r²SCAN+rVV10 predicts that the band of the antisymmetric C-H stretch of CH3 bonded to N (the higher in wavenumber of 2 such; 5 modes per cell) at the reacting site before the step O-Mo(NMe2)3* → O-MoH(NMe2)2* + MeN=CH2 (earlier: Mo(NMe2)4 binds at O-H and loses NMe2 as HNMe2) on α-cristobalite SiO2(101) with 4.9 single silanols per nm² (1.6 nm² cell) (remark: not checked against measurements) has a surface-normal component of the infrared intensity per cell of 5.4 km/mol.